rutile SnO2 in P42/mnm, Ru on Sn's site, charge +1, spin 3/2, about D2h symmetry, nucleus: Ru with 6 O at 1.95 to 1.98 Å, part of the defect and with the most spin
functional: DD-PBE0 on HSE06 geometries
remark: not checked against measurements
quadrupolar coupling constant of ruthenium-101: 49.2 MHz